DFT results

Na3Sc3RuO8 in R-3m | DFT (r2SCAN) | average volume of sodium atoms by Bader partitioning 8.1 Å³ | average volume of scandium atoms by Bader partitioning 8.4 Å³ | average volume of ruthenium atoms by Bader partitioning 11.2 Å³ | average volume of oxygen atoms by Bader partitioning 15.2 Å³
Sr₇CaTi₈O₂₄ in Pm3̄m | DFT (r2SCAN) | average volume of strontium atoms by Bader partitioning 15.5 Å³ | average volume of calcium atoms by Bader partitioning 12.4 Å³ | average volume of titanium atoms by Bader partitioning 6.6 Å³ | average volume of oxygen atoms by Bader partitioning 12.5 Å³